Compound  Symmetry  System  Method  Remark  Result
OH-functionalized amorphous SiO₂ (4.1 groups/nm²)  -  reaction (O)2Al(OiPr)* + H2O → (O)2Al(OH)* + iPrOH (co-reactant's ligand exchange; following O-H* + AlMe2(OiPr) → O-AlMe(OiPr)* + CH4 and then O-H* + O-AlMe(OiPr)* → (O)2Al(OiPr)* + CH4; the grafted Al is bonded to two O, one OH and one Si of the surface), simulation cell of area 1.45 nm²  HSE06-D3(BJ)//r2SCAN+rVV10  not checked against measurements; includes a rearrangement of the surface; one patch of a glass that a learned potential made  binding energy of the reactant to the surface (negative if bound) -1.20 eV
4H-SiC (P63mc) with Ti on 2.78% of the C sites (1.3×10²¹ cm⁻³)  -  periodic array of neutral dopants, site beside 4 Si (quasi-cubic), at the undoped r2SCAN lattice, site symmetry m, no spin-orbit coupling  TASK on r2SCAN geometries  not checked against measurements  calculated mean position of the lowest impurity band within the gap above E_VBM 1.10 eV; calculated E_IB,bottom − E_V for the lowest impurity band in the gap 0.98 eV; calculated upper band edge of the lowest dopant band within the bandgap, referenced to the VBM 1.21 eV; occupation of the lowest impurity band in the band gap 100 %; share on Ti of the lowest impurity band in the gap 45 %; localization on the atoms neighbouring Ti of the lowest in-gap impurity band 25 %
the aqueous oxidation of the Si-Si bond of SiF3-Si(GeH3)3 (a cluster model of SiGe) by peracetic acid  -  3 further explicit waters, etchant at 1 mol/L, multistep oxidation  LC-ωPBE-D3(BJ)/SMD//B3LYP-D4  this method missed its lab check  Gibbs energy change ΔG for forming the prereaction complex from the separated reactants at 25 °C 29.9 kJ/mol; G(TS1) − G(separated reactants) for Si–O bond formation with H transfer at 25 °C 37.6 kJ/mol; Gibbs energy of the addition intermediate at 25 °C measured from the isolated reactants 31.5 kJ/mol; ΔG(TS2) vs. separated reactants (Si–O formation, Si–Si and O–O scission, H transfer, 25 °C) 63.8 kJ/mol; Gibbs energy ΔG of the post-reactive complex relative to the reactants at infinite separation (25 °C) -485.9 kJ/mol
Ir(C₂H₄)₂ on Ir(100)  -  -  r2SCAN+rVV10//rev-vdW-DF2  the same calculation in rev-vdW-DF2 missed its lab check; a bond is so stretched that an adsorbate may be little more than its pieces  formation energy relative to Ir(s), CH₄(g) and H₂(g) 2.22 eV
hexagonal boron nitride  -  beryllium–vacancy complex (Be_B–Vac_B), at the measured lattice, charge -1, spin 1/2, about C1 symmetry, nucleus: N with 3 B at 1.43 to 1.45 Å, 2.36 Å from the atom with the most spin  HSE06 hybrid DFT  -  smallest-magnitude principal value of the ¹⁴N hyperfine tensor 11.3 MHz; principal component of A(¹⁴N) with the second-largest magnitude 11.4 MHz; largest-magnitude principal value of the ¹⁴N hyperfine tensor 19.6 MHz; core spin-polarisation contribution to the ¹⁴N Fermi contact term -2.29 MHz
monoclinic zirconium oxide  -  hafnium–titanium complex (Hf_Zr–Ti_Zr), charge -1, spin 1/2, about C1 symmetry, nucleus: O with 1 Hf at 2.12 Å, 1 Ti at 2.18 Å and 2 Zr at 2.23 Å, 2.18 Å from the atom with the most spin  HSE06 hybrid DFT  -  ¹⁷O isotropic hyperfine coupling constant 1.57 MHz; ¹⁷O dipolar hyperfine coupling T (A∥ = a_iso + 2T) -2.08 MHz; ¹⁷O NQCC 0.72 MHz; EFG asymmetry parameter η 0.65; net unpaired spin inside the atomic Voronoi polyhedron 0.014 electrons; p-orbital spin population in the atom's PAW sphere 0.001 electrons
amorphous In-Ga-Zn oxide (In:Ga:Zn = 4:1:1)  -  O atom (bonded to 3 In at 2.06 to 2.10 Å), defect-free, quenched sample 6  r2SCAN meta-GGA  such values missed their lab check; a learned potential made the glass  ¹⁷O quadrupole coupling constant (C_Q) 4.90 MHz; EFG asymmetry parameter η 0.27
Ge-H bond oxidation by H₂O₂ in water (SiGe cluster model Ge(SiH₃)(OH)₂-H)  -  explicit solvation by 3 extra waters, 1 molar etchant, oxidation in more than one elementary step  ωB97M-V/SMD//B3LYP-D4  this method missed its lab check; ωB97M-V's barriers for Ge and SiGe are far above those from measured etch rates  largest free energy barrier at 25 °C measured from the reactants or any preceding minimum 148.6 kJ/mol; decadic logarithm of the Eyring–Polanyi rate per bond in s⁻¹ at 25 °C with etchant at 1 mol dm⁻³ -13.2; Eyring log(k_2/M⁻¹ s⁻¹) per bond at 25 °C and infinite dilution -13.2
clean GaAs(110)  -  neutral S atom on As's site, 1.35 nm² cell  RPBE//r2SCAN+rVV10  r2SCAN+rVV10 missed its lab check; may include the trapping of the dopant's carrier  ΔE_seg from layer 6 to the surface layer, negative when the atom prefers the surface layer -0.78 eV; segregation energy from the sixth atomic layer to the second atomic layer, negative if favourable -0.43 eV; segregation energy from the 6th to the 3rd atomic layer, negative if favorable -0.21 eV; E_seg, 6th → 4th layer (negative if favorable) -0.22 eV
tetragonal IrO₂ (iridium(IV) oxide)  P4₂/mnm  gallium at an interstitial site  r2SCAN meta-GGA  -  Ga Bader charge 1.85 e; local magnetic moment on Ga 0 μ_B; relaxation volume 14.3 Å³; nearest Ga–O separation 1.88 Å
As_2O≡Ga• defect near the interface of Al₂O₃ on cation-ended In₀.₅Ga₀.₅As(001)  -  0.5 Å into the In0.5Ga0.5As from interface 2, the lower cation-terminated (001) face of In0.5Ga0.5As against Al2O3, total charge 0, reaction: among the atoms of Ga-H + H′2, a step that breaks In-H and H-H and forms Ga-H, In-O and H-H  r2SCAN+rVV10  one path at one site in one model; not checked against measurements  product-state energy referenced to the isolated neutral passivated defect and gaseous H₂ 0.07 eV
H_O in a-InSiO (In:Si = 5:1)  -  mean across sites  HSE06 (relaxed in HSE06)  a learned potential made the glass; not checked against measurements; in r2SCAN it would probably ionise first at some sites  lowest elementary-step barrier for H leaving a metal to become a hydroxyl, charge +1 1.19 eV; lowest elementary-step migration energy of metal-bound H to another metal, charge +1 1.36 eV
a-InGaZnO₄ model prepared by cooling at 3 K/ps  -  O atom (bonded to 1 Ga and 2 Zn at 1.81 to 2.04 Å), pristine, quenched model 6  r2SCAN meta-GGA  such values missed their lab check; a learned potential made the glass  ¹⁷O quadrupole coupling constant (C_Q) -5.79 MHz; EFG asymmetry parameter η 0.80
HfZrO₄ (hafnium zirconate)  Pc  silicon–strontium complex (Si_Hf–Sr_Hf), polar orthorhombic phase, Hf and Zr in alternate (001) planes, charge -1, spin 1/2, about C1 symmetry, nucleus: Sr with 8 O at 2.35 to 2.93 Å, part of the defect, 4.54 Å from the atom with the most spin  DD-PBE0 on HSE06 geometries  this charge is never the stable one  net unpaired spin inside the atomic Voronoi polyhedron 0.005 electrons
orthorhombic NiGe (nickel monogermanide)  Pnma  structure type MnP, lattice parameters b < a < c, [001] tensile test under uniaxial stress conditions  RPBE  -  tensile Cauchy stress σ at a strain of 1% 0.95 GPa; tensile Cauchy stress σ at a strain of 2.5% 2.17 GPa; tensile Cauchy stress σ at a strain of 5% 4.21 GPa; tensile Cauchy stress σ at a strain of 7.5% 5.95 GPa; tensile Cauchy stress σ at a strain of 8.8% 6.46 GPa; tensile Cauchy stress σ at a strain of 10% 6.59 GPa
β-Si₃N₄(0001) with NH₂ at 6.0 × 10¹⁴ cm⁻² and NH at 6.0 × 10¹⁴ cm⁻²  -  reaction N-H* + Zr(OMe)4 → N-Zr(OMe)3* + MeOH (first ligand exchange), simulation cell of area 1.50 nm²  transition-state theory on HSE06-D3(BJ)//r2SCAN+rVV10  r2SCAN+rVV10 missed its lab check on barriers; the products lie above the transition state  log10(k/s⁻¹) from the adsorbed state at 100 °C 3.2; log10(k/s⁻¹) from the adsorbed state at 200 °C 5.1; log10(k/s⁻¹) from the adsorbed state at 300 °C 6.3; log10(k/s⁻¹) from the adsorbed state at 400 °C 7.2
hexagonal lanthanum(III) oxide  -  substitutional carbon on the oxygen site, total spin moment of 1 μB in the +5 charge state and 0 μB in the +4 charge state, with a metastable structure in the +5 charge state  DD-r2SCAN  it has rearranged away from the named sites; one charge is never the lowest (negative U); an unsure charge correction; such values missed their lab check  E_rel (q = +5, from the q = +4 geometry) 1.36 eV; S_HR in charge state +5, from the geometry of charge state +4 44; effective phonon frequency ħΩ for charge state +5 in the +5/+4 configuration coordinate diagram 27 meV; E_rel (q = +4, from the q = +5 geometry) 1.69 eV; S_HR in charge state +4, from the geometry of charge state +5 46; effective phonon frequency ħΩ for charge state +4 in the +5/+4 configuration coordinate diagram 34 meV
gaseous InMe  -  name: methylindium  G0W0@ωB97X-D3(BJ)//ωB97X-D3(BJ)  not checked against measurements  IE of occupied level 2, numbered from the top with degenerate levels merged 12.0 eV; IE of occupied level 3, numbered from the top with degenerate levels merged 13.3 eV; IE of occupied level 4, numbered from the top with degenerate levels merged 21.1 eV; IE of occupied level 5, numbered from the top with degenerate levels merged 24.1 eV
rock-salt SrO with 1 Mg for Sr in 16 formula units  -  stress-free, space group R3m  r2SCAN+rVV10  not checked against measurements  CN_eff(Mg) 3; maximum displacement of magnesium atoms from their ideal sites 0.44 Å; maximum displacement of oxygen atoms from their ideal sites 0.25 Å
(100)-oriented TiN with 5.6 × 10¹⁴ hydrogen atoms/cm² added to its bare surface  -  recoil ejection of NH2 from the surface, T = 0 K, supercell area 0.71 nm², one trajectory following a 4.055 eV outward normal recoil of the whole NH₂ species, with its N atom 0.71 Å deeper than the topmost atom and 2 N–Ti bonds to the surface  r2SCAN molecular dynamics  -  kinetic energy of the NH₂ centre-of-mass motion normal to the surface after 8 fs 3.15 eV; kinetic energy of the NH₂ centre-of-mass motion normal to the surface after 16.95 fs 1.87 eV; kinetic energy of the NH₂ centre-of-mass motion normal to the surface after 30.45 fs 0.82 eV; kinetic energy of the NH₂ centre-of-mass motion normal to the surface after 48.45 fs 0.46 eV; kinetic energy of the NH₂ centre-of-mass motion normal to the surface after 70.95 fs 0.31 eV
gaseous Sn(OMe)2  -  name: dimethoxotin  binary-encounter-Bethe (BEB) theory on Hartree-Fock orbitals with an ωB97M-V threshold  this method missed its lab check  peak value of the total electron ionisation cross-section Q_ion 12.4 Å²
gas-phase ion-pair formation e⁻ + ZrCp(NMe2) → ZrCp⁺ + NMe2⁻ + e⁻  -  -  CCSD(T)//ωB97X-D3(BJ)  not checked against measurements  thermochemical reaction threshold ΔE(0 K) 8.93 eV
amorphous oxide of Ga and Zn in the atomic ratio 1:2  -  Ga atom (bonded to 4 O; 2.66 Å from the defect) at interstitial H (charge -1; as a hydroxyl; nearest metals Zn at 2.2 Å, Zn at 2.4 Å, Zn at 2.4 Å, Zn at 2.5 Å and Zn at 2.6 Å)  LAK on r2SCAN geometries  such values missed their lab check; a learned potential made the glass; metals trap two of the electrons, and in HSE06 such forms are almost never as stable as charge +1; includes a lasting rearrangement of the glass  NQCC C_Q for Ga-71 15.4 MHz
trigonal Cu₂Al₃  P3̄m1  atomic site-swapping disorder, S_LRO = 0.00, versus 1 for the ordered crystal and 0 for random site occupancy  r2SCAN on PBEsol geometries  the lattice partly rebuilt itself on relaxing; a cell changed shape, which a film might not allow; not fully relaxed  approximate relative contribution of aluminum to the PDOS at E_F 37 %; approximate relative contribution of copper to the PDOS at E_F 63 %
rhombohedral barium titanium oxide  R3m  substitutional magnesium on the barium site  HSE06 hybrid DFT  -  shortest Mg–O bond length, q = +2 2.02 Å; Mg displacement from the ideal lattice site, charge state +2 0.82 Å; shortest Mg–O bond length, q = 0 2.04 Å; Mg displacement from the ideal lattice site, charge state 0 1.05 Å
amorphous oxide of Ga and Zn in the atomic ratio 1:5  -  Ga atom (bonded to 4 O; 3.63 Å from the defect) at an O vacancy with one H 2.5 Å away (charge -1; as H on metal; the missing O was bonded to 1 Ga and 3 Zn; the metals nearest to the vacant site are Ga at 1.6 Å, Zn at 1.6 Å, Zn at 1.7 Å, Zn at 2.5 Å and Ga at 3.2 Å)  HSE06 on r2SCAN geometries  such values missed their lab check; a learned potential made the glass; metals trap two of the electrons, and in HSE06 such forms are almost never as stable as charge +1  NQCC C_Q for Ga-71 -19.0 MHz
Si–O bond cleavage in Si(OH)₃-OH via acid hydrolysis with H₃O⁺ in water  -  without additional explicit water molecules, etchant 1 mol L⁻¹, associative route  ωB97M-V/C-PCM//B3LYP-D4  this method missed its lab check; the change with temperature is unreliable; with so few waters the barrier may be far off  decadic logarithm of the Eyring–Polanyi rate per bond in s⁻¹ at 80 °C with etchant at 1 mol dm⁻³ 7.2; decadic logarithm of the Eyring–Polanyi rate per bond in s⁻¹ at 160 °C with etchant at 1 mol dm⁻³ 8.1
HF₂⁻-mediated Si–O bond scission in the SiO₂ model cluster SiF₃-OSi(OH)₃ in water  -  1 extra explicit H2O, 1 M etchant, associative mechanism  ωB97M-V/C-PCM//B3LYP-D4  this method missed its lab check; with so few waters the separated reactants lie too high, so the etchant seems too reactive  relative Gibbs energy of intermediate 3 (adduct, 25 °C, separated reactants = 0) -41.5 kJ/mol; relative Gibbs energy of TS4 (Si-O bond breaking, 25 °C, separated reactants set to zero) -25.9 kJ/mol; Gibbs energy ΔG of the post-reactive complex relative to the reactants at infinite separation (25 °C) -45.2 kJ/mol
hydroxylated α-Al2O3(0001), with 15.3 bridging OH per nm²  -  reaction O-H* + P(NMe2)3 → O-P(NMe2)2* + HNMe2 (first ligand exchange), 1.37 nm² cell  RPBE//r2SCAN+rVV10  not checked against measurements  binding energy of the reactant to the surface (negative if bound) 0.26 eV; overall reaction energy ΔE (isolated reactants → isolated products) 0.56 eV; E(adsorbed products before desorption) − E(separated reactants) 0.67 eV; ΔE for desorption of the volatile product -0.11 eV
a-In₂O₃  -  In atom (bonded to 6 O at 2.05 to 2.46 Å), pristine, quenched model 7  r2SCAN meta-GGA  such values missed their lab check, which had only other elements; a learned potential made the glass; the sign means little, as η is near 1  ¹¹⁵In nuclear quadrupole coupling constant (C_Q) 115 MHz; EFG asymmetry parameter η 0.98
cristobalite-like germanium(IV) selenide  I4̄2d  substitutional rhodium on the germanium site  G₀W₀@r2SCAN + r2SCAN+rVV10 relaxation energies  less sure for a partly filled d or f shell; not converged with the cell's size; not checked against measurements  donor level (0/1+) above E_v 0.64 eV; acceptor ionization energy (1-/0) 1.27 eV; transition level (3-/1-) above E_v 2.14 eV
amorphous Hf2Si2O5N2  -  reaction Si-N + HCl → Si-Cl + H-N of one molecule with one Si-N bond, at one 1.78 Å bond picked for a low product and as typical, with the attacked Si bonded to 3 O and 1 N, and the leaving N to 3 Si at angles of 116° and 120° to the bond  r2SCAN+rVV10  this method missed its lab check on reaction energies; a learned potential made the glass; the search is unsure in glasses with a metal; the molecule falls apart with no barrier  reaction energy relative to the gas-phase molecule and the pristine glass (negative = exothermic) -1.18 eV